| crystal | space group | system | theory | result | experiment |
|---|---|---|---|---|---|
| Na4BaTe2 | Pm | wavelength: 1550, thickness: 10 | r²SCAN+rVV10, from the optical spectrum | plasma energy of the free electrons 2.07 eV | - |
| K2AgFeF6 | Fm-3m | - | r²SCAN+U | net magnetic moment 0.0 μB per atom | - |
| LiNiGa2 | Fm-3m | - | DFT (r2SCAN) | net magnetic moment 0.0 μB per atom | - |
| KSeS | I-42d | - | hybrid DFT (HSE06) | calculated least direct gap 2.21 eV | - |
| Y2SbO2 | I4/mmm | - | DFT (r2SCAN) | width of the clear window above the lowest plasmon 0.62 eV; width of the hyperbolic range of photon energy 1.95 eV; chroma C* 51; lightness L* 67; redness a* 30; yellowness b* 41 | - |
| Nb3Re | Fm-3m | - | DFT-PBEsol | density 11.67 g/cm³; states at Fermi level 0.62 per eV per atom | - |
| RaZnAsF | P4/nmm | - | r²SCAN+rVV10 | formation energy -2.1 eV per atom | - |
| TcRh5 | P-6m2 | - | DFT (r2SCAN) | formation energy 0.0 eV per atom | - |
| LiRuCuSi | P4/nmm | - | DFT-PBEsol | volume 12 Å³ per atom | - |
| BaCd2In2 | I4/mmm | - | DFT (r2SCAN) | volume 29 Å³ per atom | - |
| V2O5 | C2 | - | r²SCAN, of the electrons alone, at long wavelengths | refractive index 2.377; birefringence 0.451 | V2O5 (Pmmn): refractive index 2.42 |
| LaRu2Si2 | I4/mmm | - | a learned potential, quasi-harmonic to first order, on a structure that the potential relaxed and DFT didn't | thermal expansion along c at 300 K by a learned potential 12.2 10⁻⁶/K | - |
| PbIBr | R-3m | - | r²SCAN+rVV10 | volume 39 Å³ per atom | - |
| LaRuGe | P4/nmm | - | DFT (r2SCAN) | formation energy -0.7 eV per atom | - |
| Ra2GaSi3H | P3m1 | - | DFT (r2SCAN) | net magnetic moment 0.0 μB per atom | - |
| ordered K2.5Na0.5OCl | Amm2 | - | hybrid DFT (HSE06) | calculated least direct gap 2.66 eV | - |